Simulation summary

ZnBeTe2 (P-4m2) / HSE06+D3 / average volume per atom: 24.3 Å³ per atom